## amorphous In-Zn oxide (In:Zn = 1:3), Zn atom (neighbours O at 1.90, 2.06, 2.09 and 2.10 Å; H at 1.72 Å; nearest metal Zn at 2.86 Å; 1.72 Å from the defect) at interstitial H (charge 0; as H on metal; nearest metals Zn at 1.7 Å, Zn at 2.0 Å, Zn at 2.0 Å, Zn at 2.7 Å and Zn at 3.1 Å)
LAK on r²SCAN geometries results
remark: a learned potential made the glass; the structure isn't a minimum in HSE06; this form is never the stable one in HSE06
l = 0 component of the spin population in the atom's PAW augmentation sphere: 0.008 electrons
spin-up minus spin-down p occupancy of the atom's PAW sphere: 0.005 electrons
d-projected spin population within the atomic PAW sphere: 0.066 electrons

## (Sc, H) co-doped anatase TiO2 (2 Sc_Ti + 2 H_i in 8 f.u.), most stable of the configurations tested, unstressed P-1 structure
r²SCAN+rVV10 results
remark: not checked against measurements
shortest crystallographic axis length: 3.825 Å
middle lattice parameter: 3.825 Å
maximum cell edge length, max(a, b, c): 9.795 Å
cell volume per formula unit: 35.82 Å^3
maximum displacement from an ideal lattice site: 0.51 Å

## wurtzite GaN in P63mc, As on Ga's site, net spin 1 μB at charge +1 and 0 μB at charge 0
HISS + one-dimensional multiphonon theory with HSE06 coupling results
remark: one charge is never the lowest (negative U); from an extrapolated curve; near or past the s-wave limit, so it only shows fast capture; such values missed their lab check badly, and real capture can be far faster
direct non-radiative multiphonon capture cross-section for electrons at 300 K, defect initially in charge state +1: 1.2e-12 cm²

## Ni3Si in Pm-3m, cubic, 0.2 atomic percent excess silicon
PBEsol + transition-state theory with r²SCAN vibrations results
remark: the same calculation in r2SCAN missed its lab check on diffusion in compounds
Arrhenius activation energy of the Si net-transport diffusion coefficient (not the tracer one) at 300 °C: 2.19 eV
log₁₀ of the Si diffusivity for net mass transport (not the tracer diffusivity) in cm²/s at 100 °C: -33.4
log₁₀ of the Si diffusivity for net mass transport (not the tracer diffusivity) in cm²/s at 300 °C: -23.1
log₁₀ of the Si diffusivity for net mass transport (not the tracer diffusivity) in cm²/s at 400 °C: -20.2

## CF* → C* + F* on Cu(111)
RPBE//rev-vdW-DF2 results
remark: not checked against measurements
surface reaction energy ΔE, each adsorbate in its own cell: 0.87 eV

## W at the grain boundary of a Σ3 (110) twist bicrystal of bcc Mo, substitutional (Mo replaced), solute loading 4.75 atoms per nm²
LAK + Landauer transport results
remark: the same calculation in r2SCAN missed its lab check on pure metals' clean boundaries; the solute hardly binds there; the solute's site lies off the boundary plane; may not be converged
segregation-induced change in GB specific resistance: 0.023 fΩ m²
Sharvin-corrected specific resistance: 0.815 fΩ m²
mean reflection coefficient for electrons: 47.6 %
Landauer conductance per unit cross-sectional area: 0.5837 ×10¹⁵ S/m²

## bare MnO(100), reaction Mn* + BCl3(g) → [1 B in Mn's place, with 1 Cl adsorbed]* + MnCl2(g) at a top Mn atom (originally bonded to 5 O), 1.35 nm² cell
HSE06-D3(BJ)//r²SCAN+rVV10 results
remark: not checked against measurements
ΔE of the conversion reaction: -1.07 eV

## amorphous phase of InGaZnO4 (270 K/ps quench), O atom (bonded to 1 In, 1 Ga and 1 Zn; 3.10 Å from the defect) at interstitial H (charge +1; as a hydroxyl; nearest metals Zn at 2.5 Å, Zn at 2.5 Å, In at 2.7 Å, Ga at 3.0 Å and Ga at 3.0 Å)
HSE06 on r²SCAN geometries results
remark: such values missed their lab check; a learned potential made the glass
¹⁷O NMR quadrupolar coupling parameter C_Q: 6.37 MHz

## gaseous Pt(MeCp), name: (methylcyclopentadienyl)platinum
B2GP-PLYP-D3(BJ)//ωB97X-D3(BJ) results
remark: this method's mean absolute error is over its lab check's limit
first adiabatic ionization energy: 6.67 eV

## rock-salt TiC in Fm-3m, vacancy of Ti
r²SCAN results
remark: not checked against measurements
triply degenerate eigenvalue of the elastic dipole tensor (> 0 for dilatation of the crystal): -0.6 eV

## gas-phase dissociation PhSH → C6H5S (SMILES [S]c1ccccc1) + H, parent molecule: benzenethiol
r²SCAN-D4//ωB97X-D3(BJ) results
remark: not checked against measurements
energy required to break the bond at T = 0 K: 3.27 eV

## wurtzite AlN alloyed with Ga and Y at 16.7% and 16.7% of the cation sites, respectively, unstressed, disorder represented by a single Al32Ga8Y8N48 quasirandom cell
DFT-LDA results
remark: the same calculation in HSE06 missed its lab check
calculated band gap Eg (counting any defect levels): 2.95 eV

## Si_Ti in the Ti3AlC(001)/m-HfO2(001)/Ti3AlC(001) stack, 7.5×10¹³ cm⁻² in the electrode's outermost atomic plane at interface 1, on a site with bonds to 4 Al, 1 C and 1 O
LAK results
remark: one site in one model; includes another atom's leaving its site; far spins add noise; not checked against measurements
formation energy at the electrode Fermi level, referenced to Si and hcp Ti: 1.79 eV

## diamond cubic Si in Fd-3m, Nb on Si's site, net spin 0 μB at charge +1 and 1 μB at charge 0
HSE results
remark: such energies were too low in their lab check
vertical photoluminescence energy for electron capture at charge +1: 0.44 eV
vertical defect-to-conduction-band transition energy, initial charge 0: 1.10 eV
vertical valence-band-to-defect transition energy, initial charge +1: 0.70 eV

## amorphous Al2O3, one N2 molecule, at one cell's bottleneck, centred 1.42 Å from the nearest atom of the undisturbed glass, closest contact N to Al 1.99 Å
transition-state theory on r²SCAN+rVV10 results
remark: not checked against measurements; a learned potential made the glass; bonds of the glass change; for the intact gas, which may also react with the glass; one of the path's saddles is unconfirmed, so the barrier may be too low; a lower path may be missing; uncertain by an order of magnitude or more; a real film may be far more permeable
log10 P at 25 °C for that cell (dilute-gas permeability P in mol/(m·s·Pa)): -91.3
log10 P at 200 °C for that cell (dilute-gas permeability P in mol/(m·s·Pa)): -63.5
log10 P at 400 °C for that cell (dilute-gas permeability P in mol/(m·s·Pa)): -49.3

## hydroxyl-terminated wurtzite ZnO(0001) with bridging OH at a surface density of 5.6 nm⁻², surface Zn atom (bonded to 4 O, and to O of the adsorbate; 1.1 Å below the adsorbate-free surface's top heavy atom) beside reacted acetic acid (split into C2H3O2 (on Zn) and H (on O)), coverage = 0.92/nm2
PBEsol ΔSCF on r²SCAN+rVV10 geometries results
remark: the slab has an unscreened polarization field; the slab's own field lowers the top's lines by roughly 0.2 eV against the substrate's; its calibration, in a metal, may not carry over; other products may be lower
zinc 2p3/2 ionisation energy referred to the adsorbate-free surface's vacuum level after calibration against a single measured line: 1024.26 eV

## TaN in P-62m, hexagonal, chlorine in an interstitial position, minimum-energy configuration, Cl uptake from Cl2 gas
PBEsol on rescaled r²SCAN geometries results
remark: not checked against measurements; the small cell strains the interstitial, raising its energy
dissolution energy neglecting zero-point vibrations: 6.38 eV
solution energy E_sol with r²SCAN ZPE: 6.44 eV

## NH3(ads) layer on ScSi(010) (Sc/Si-term., c < a < b), periodic surface cell of 1.16 square nanometres
harmonic free energies on rev-vdW-DF2 results
remark: not checked against measurements; rough, and ignores reactions
thermodynamic equilibrium coverage (T = 200 °C, p = 10 Pa NH3): 0.0 per nm²
thermodynamic equilibrium coverage (T = 300 °C, p = 10 Pa NH3): 0.0 per nm²
thermodynamic equilibrium coverage (T = 400 °C, p = 10 Pa NH3): 0.0 per nm²

## amorphous In-Ga oxide (In:Ga = 1:2), O atom (bonded to 1 In and 2 Ga; to 2 In and 1 Ga without the defect; 2.08 Å from the defect) at an O vacancy holding one H (charge +1; as H on metal; the missing O was bonded to 2 In and 2 Ga; nearest metals Ga at 1.8 Å, Ga at 2.2 Å, In at 2.3 Å, In at 2.7 Å and Ga at 3.5 Å)
HSE06 on r²SCAN geometries results
remark: such values missed their lab check; a learned potential made the glass; includes a lasting rearrangement of the glass
¹⁷O NMR quadrupolar coupling parameter C_Q: 4.48 MHz

## adsorbed layer of C atoms on Si/Ti-terminated Ti5Si3(0001), periodic surface cell of 1.44 square nanometres
RPBE//rev-vdW-DF2 results
remark: not checked against measurements; the surface itself rearranges; its magnetic state may differ from rev-vdW-DF2's; the program warned about an electronic state
integral formation energy per adsorbate at 4.2 nm⁻², CH4(g)/H2(g) references: 0.64 eV
integral formation energy per adsorbate at 8.3 nm⁻², CH4(g)/H2(g) references: 1.38 eV

## stepped (0001) surface of 4H-SiC (bilayer step height), all other surface sites capped by H, reaction C2H2(g) → C2H2* (addition to dangling bonds; one C atom bonds to the bare site) at a bare C atom at a step's edge, H on an adjacent C, 2.62 nm² surface cell
ωB97M-V//r²SCAN+rVV10 results
remark: not checked against measurements
ΔE_ads before reaction (negative if bound): -0.24 eV
reaction energy with the separated reactants as the zero of energy, to the product: -0.89 eV

## amorphous In-Ga-Zn oxide (In:Ga:Zn = 5:1:6), In atom (bonded to 5 O; 2.60 Å from the defect) at interstitial H (charge -1; as a hydroxyl; nearest metals In at 2.6 Å, Zn at 2.6 Å, In at 2.7 Å, Zn at 2.7 Å and In at 2.8 Å)
HSE06 on r²SCAN geometries results
remark: such values missed their lab check, which had only other elements; a learned potential made the glass; the structure isn't a minimum in HSE06; it may ionize in a larger cell; metals trap two of the electrons, and in HSE06 such forms are almost never as stable as charge +1; the sign means little, as η is near 1
indium-115 quadrupolar coupling C_Q: 292 MHz

## pair of (110)-oriented C11b MoSi2 crystals joined through 7 atomic (111) planes of B1-structure TiN with Ti termination, stack listed bottom to top, 3:7:3 surface unit cells, maximum strain 0.8%, twist between close-packed rows of successive crystals 19° then 19°
RPBE results
remark: the same calculation in r2SCAN missed its lab check; an idealized interface
adhesive work between TiN and the MoSi2 above it: 3.83 J/m²

## a-In-Ga-O (cation ratio In:Ga = 3:1), O atom (bonded to 1 In and 2 Ga; 3.54 Å from the defect) at interstitial H (charge +1; as a hydroxyl; nearest metals In at 2.4 Å, Ga at 2.7 Å, In at 2.7 Å, In at 2.8 Å and In at 2.9 Å)
r²SCAN results
remark: such values missed their lab check; a learned potential made the glass
¹⁷O NMR quadrupolar coupling parameter C_Q: 6.08 MHz
quadrupolar asymmetry: 0.17